{"compound": "Sc3S2N", "space_group": "Immm", "method": "PBE+D2", "remark": "doubtful: it includes the strain energy of another functional's geometry", "energy of formation [eV per atom]": -1.88}
{"compound": "GeSnSi4N8", "space_group": "P1", "system": "Ga substituting for Si (site 4 of 4), 1 in 8", "method": "RPBE", "remark": "doubtful", "net spin moment of the cell [μB]": 0.459, "largest spin moment on one atom [μB]": 0.047}